PBEsol+DMFT at 600 K predicts that tetragonal NiO6Sr2Ta in I4/m, tetragonal (double counting: following, kelvin: 600) has a magnetic ions' share of the states at the poorer edge of that gap of 0.0 %.

r2SCAN gives orthorhombic GdRu2Si in Cmcm, orthorhombic a bulk modulus of 158 GPa.

HSE06 gives trigonal BrIYb in P3m1, trigonal a calculated least direct gap of 3.25 eV.

G0W0@r2SCAN gives SrLa2Se4 in I-42d a least direct gap by G0W0 from r2SCAN of 3.21 eV and an excess of the least direct gap over the band gap by G0W0 from r2SCAN of 0.00 eV.

r2SCAN gives ZrPd in Cmcm a volume of 19.0 Å³ per atom.

r2SCAN+U gives cubic Cs3F6Fe in Fm-3m, cubic a density of 4.43 g/cm³ and an energy above competing phases of 6 meV/atom.

r2SCAN+rVV10 gives CsCoMnS3 in C2221 a volume of 24.8 Å³ per atom.

DD-r2SCANH with spin-orbit coupling gives tetragonal CdK2N12 in I-4, tetragonal a calculated band gap of 6.43 eV.

r2SCAN predicts that Cd2AsBr in P-4m2 has a net moment of 0.00 μB per atom.

PBEsol predicts that orthorhombic O4PdRh in Pmmm, orthorhombic has a volume of 10.4 Å³ per atom.

r2SCAN predicts that cubic BPd6Y2 in Fm-3m, cubic has a volume of 16.2 Å³ per atom.

r2SCAN predicts that tetragonal O4PaTm in P4/mmm, tetragonal (remark: 4f moments left out) has a net moment of 0.00 μB per atom.